Cu (space group Fm-3m), cleavage through a sheet of interstitial H in the (111) plane, 18.09 H per nm² or 1 per primitive cell of the plane, neutral cell, cut between atomic planes 2.06 Å apart / PBEsol on rescaled r2SCAN geometries (remark: not checked against measurements) / ideal work of separation to form two relaxed surfaces: 1.619 J/m2
Al (space group Fm-3m, No. 225), cleavage fracture on a (111) plane decorated with Ga_Al substitutional defects, Ga areal density 3.63 nm⁻², i.e. 1 per 4 in-plane primitive cells, uncharged cell, interlayer spacing 2.30 Å at the cut / r2SCAN+rVV10 on r2SCAN geometries (remark: not checked against measurements) / ideal work of separation to form two relaxed surfaces: 2.06 J/m2